First-principles data

tetragonal Al4BSb5 (space group I-4m2) by DFT-r2SCAN -> ΔH_f -0.03 eV per atom
BiIn2SbTe6 (space group Cm) by rev-vdW-DF2 -> ΔH_f -0.20 eV per atom
trigonal CSi2Sn9 (space group P3m1) by DFT-HSE06 (remark: doubtful: it includes the strain energy of another functional's geometry) -> ΔH_f 0.41 eV per atom
tetragonal Ba2N2Os (space group I4/mmm) by DFT (LDA) (remark: doubtful: it includes the strain energy of another functional's geometry) -> ΔH_f -0.82 eV per atom
monoclinic Co2CuPtRu2Si6 (space group Pm) by MACE-MPA-0 (machine-learned potential) (remark: doubtful: it relaxed to a cell whose proportions differ from the given one's by over 8%) -> ΔH_f -0.32 eV per atom
monoclinic AlBNP (space group C2/m) by DFT-HSE06 (remark: doubtful: it includes the strain energy of another functional's geometry) -> ΔH_f -0.67 eV per atom
rhombohedral Be4Bi3Na (space group R-3m) by SCAN (remark: doubtful: it includes the strain energy of another functional's geometry) -> ΔH_f 0.29 eV per atom
monoclinic Ca2Cr2Cu2S5Te (space group Pm) by DFT-PBEsol -> ΔH_f -0.94 eV per atom
trigonal S2Se4Ti2W (space group P3m1) by rev-vdW-DF2 -> ΔH_f -0.95 eV per atom
monoclinic Co4GeIr4Si3 (space group Pm) by DFT-r2SCAN -> ΔH_f -0.33 eV per atom
tetragonal FePd8 (space group I4/mmm) by SevenNet-l3i5 (machine-learned potential) -> ΔH_f -0.01 eV per atom
orthorhombic Ge3PbSe2Te2 (space group Fmm2) by DFT-PBEsol -> ΔH_f -0.16 eV per atom
tetragonal Ir2ScTi (space group P4/mmm) by r2SCAN-L (remark: doubtful: it includes the strain energy of another functional's geometry) -> ΔH_f -0.98 eV per atom
orthorhombic Cs2Li2Se4Zr (space group C222) by DFT-r2SCAN -> ΔH_f -1.56 eV per atom
orthorhombic Co3CuNi2 (space group Amm2) by DFT-r2SCAN -> ΔH_f 0.06 eV per atom
trigonal Nb2SSiTe (space group P3m1) by PET-OMAD-S (machine-learned potential) (remark: doubtful: it includes the strain energy of another functional's geometry) -> ΔH_f -0.59 eV per atom